Calculated properties

Ca3IrAl3Si2 (P-62m), (10-10) surface, 17.8 Å film / DFT-HSE06 / vacuum work function: 2.9 eV
BaHg2 (Imma), (110) slab, film 4.3 angstroms in thickness / DFT-PBEsol / vacuum work function: 2.7 eV
MgYbGa4 (P-6m2), (11-20) slab, film 10.9 angstroms in thickness / DFT-HSE06 / vacuum work function: 4.0 eV
Ru5PdGa6 (Immm), (001) slab, film 12.7 angstroms in thickness / DFT-PBEsol / vacuum work function: 4.9 eV